DFT results

Q: What does r2SCAN on r2SCAN+rVV10 geometries give for an unsupported (100) nanosheet comprising 6 cationic layers of orthorhombic Pca21-ZrO₂ (polar axis along c, clean surfaces) (remark: not checked against measurements; it may have no barrier to the lower form; only metastable)?
A: The surface energy (mean of both faces) is 1.5 J/m², the energy relative to the bulk monoclinic (P21/c) phase is 452.9 meV per cation and the magnitude of the difference between its faces' vacuum levels is 0.00 eV.

Q: What does PBEsol on r2SCAN+rVV10 geometries give for a freestanding (210)-oriented brookite (Pbca) TiO₂ film 4 cation layers thick (hkl in the 9.2 × 5.4 × 5.1 Å cell setting, 4 H₂O/73 Å² adsorbed on each face) (remark: the same calculation in r2SCAN+rVV10 missed its lab check)?
A: The surface energy (mean of both faces, relative to the crystal and free H2O at 0 K) is -0.2 J/m² and the energy change from the bare film (per H2O taken up, negative if favorable) is -1.113 eV.

Q: What does GGA-PBEsol give for the (4 3 -1) surface of WSi2 (C11b structure, unreconstructed, vicinal to (110), second lowest-energy edge termination in PBEsol at midway chemical potentials, whose least coordinated atom is Si with 5 neighbours, with 1 more Si atom per period than the crystal and its terraces would have) (remark: not checked against measurements)?
A: The surface energy (chemical potentials midway between the pure elements' limits) is 2.6 J/m².

Task: estimate the r2SCAN+rVV10 result for a freestanding (001)-oriented film of θ-phase Al₂O₃ (C2/m, 3 cation layers thick) (Miller indices referred to a 11.8 × 2.9 × 5.6 Å cell, clean surface) (remark: not checked against measurements; it may have no barrier to the lower form; only metastable).
Answer: surface energy (mean of both faces) 2.3 J/m², energy relative to the bulk α (corundum, R-3c) phase 885.6 meV per cation, energy above the lowest structure found for this film 82 meV per cation and magnitude of the difference between its faces' vacuum levels 0.64 eV